Simulation summary

beta-Ga2O3, nearest-neighbor Be_Ga–Al_Ga pair, charge 0, spin 1/2, on the Ga site with 4 O at a mean 1.84 Å and the Ga site with 6 O at a mean 2.00 Å, about C1 symmetry, nucleus: Ga with 6 O at 1.94 to 2.09 Å, 4.2 Å from the atom with the most spin; r2SCAN on HSE06 geometries (remark: the isotropic part lacks core polarization; in a test radical the isotropic part was over 25% off the all-electron value); gallium-69 contact hyperfine constant -5.85 MHz; ⁶⁹Ga anisotropic hyperfine parameter b (A∥ = a + 2b) 0.21 MHz
wurtzite GaN (No. 186), point defect Rh_Ga, charge 0, spin 1, about C3v symmetry, nucleus: Ga with 4 N at 1.92 to 1.95 Å, 3.22 Å from the atom with the most spin, mean of 6 alike; PBEsol on HSE06 geometries (remark: the isotropic part lacks core polarization); gallium-69 contact hyperfine constant 10.5 MHz; ⁶⁹Ga anisotropic hyperfine parameter b (A∥ = a + 2b) -1.49 MHz